Simulation summary

orthorhombic Na$_{3}$Y$_{2}$B$_{3}$O$_{9}$ (Amm2, #38) by r2SCAN meta-GGA → average electron effective mass 0.57 m0
orthorhombic Ag$_{3}$TeF$_{7}$ (Cmc2$_{1}$, #36) by r2SCAN meta-GGA → average electron effective mass 1.70 m0
rhombohedral Nb$_{2}$Ru$_{3}$Si$_{2}$ (niobium ruthenium silicide) (R3m, #160) by r2SCAN meta-GGA → average electron effective mass 0.30 m0
thenardite (Na2SO4) (Fddd) by r2SCAN meta-GGA → average electron effective mass 0.53 m0
KNBr (C2/m) by r2SCAN+rVV10 → average electron effective mass 4.50 m0
Ba2HI2Cl (P-4m2) by r2SCAN+rVV10 → average electron effective mass 0.53 m0
tetragonal InCuSr$_{2}$O$_{3}$S (P4/nmm, #129) by r2SCAN meta-GGA → average electron effective mass 0.28 m0
monoclinic NbSeCl$_{3}$ (P2/c, #13) by r2SCAN+rVV10 → average electron effective mass 2.00 m0